Formula  System  Theory  Remark  ⁶⁷Zn quadrupolar coupling constant C_Q [MHz]  EFG asymmetry parameter η
amorphous InGaZnO4 (cooled at 270 K/ps)  Zn atom (bonded to 5 O; 3.68 Å from the defect) at interstitial H (charge +1; as a hydroxyl; nearest metals Zn at 2.5 Å, Zn at 2.5 Å, In at 2.7 Å, Ga at 3.0 Å and Ga at 3.0 Å)  r2SCAN meta-GGA  such values missed their lab check; a learned potential made the glass  21.2  0.84